Within r²SCAN+rVV10, BrCu₂I (P-4m2, #115) is found to have a shear modulus of 13 GPa and an elastic modulus of 36 GPa.

Within r2SCAN, SrCaGe (Pnma) is found to have a shear modulus of 24.5 GPa and an elastic modulus of 60 GPa.

B₄Hf₂NNb (P6₃/mmc, #194) was studied in r2SCAN, where its shear modulus equals 221 GPa and its elastic modulus equals 524 GPa.

Within r2SCAN, Ag₂Gd₆Pt (P-62m, #189) is found to have a shear modulus of 19 GPa and an elastic modulus of 50 GPa.

CsGaO₆Ti₂ (Immm, #71) was studied in r²SCAN+rVV10, where its shear modulus equals 32 GPa and its elastic modulus equals 85 GPa.

B₂Mo₂Re (P4/mbm, #127) was studied in PBE, where its shear modulus equals 159 GPa and its elastic modulus equals 410 GPa.

HMnSiZr (P4/nmm, #129) (non-spin-polarized) was studied in PBE, where its shear modulus equals 47 GPa and its elastic modulus equals 127 GPa.

Within r2SCAN, Lu₄Ni₃O₉ (P-1, #2) is found to have a shear modulus of 58 GPa and an elastic modulus of 154 GPa.

Within r²SCAN+rVV10, C₃K₂Mg₂O₉ (P6₃/mmc, #194) is found to have a shear modulus of 25 GPa and an elastic modulus of 68 GPa.

Within r2SCAN, LaNiP₂Sc (P6₃mc, #186) is found to have a shear modulus of 70.1 GPa and an elastic modulus of 174 GPa.

Within r²SCAN+rVV10, Ag₃SbTe₃ (Cc, #9) is found to have a shear modulus of 12.1 GPa and an elastic modulus of 32.4 GPa.

CsLuSnS4 (R-3) was studied in r²SCAN+rVV10, where its shear modulus equals 9 GPa and its elastic modulus equals 24 GPa.

BeO₂Sr (C2/c, #15) (non-spin-polarized) was studied in r2SCAN, where its shear modulus equals 30 GPa and its elastic modulus equals 83 GPa.

Within r2SCAN, HfAuIn (F-43m) is found to have a shear modulus of 60 GPa and an elastic modulus of 155 GPa.

Ce₂Ir₄PSi₃ (P4mm, #99) was studied in PBE, where its shear modulus equals 106.6 GPa and its elastic modulus equals 265 GPa.

Within PBE, ZrO2 (C2/c) is found to have a shear modulus of 67 GPa and an elastic modulus of 178 GPa. Experiment gives ZrO2 (baddeleyite, P21/c) a shear modulus of 97 GPa. Experiment gives ZrO2 (phase not stated) a Young's modulus of 190 GPa (298 K).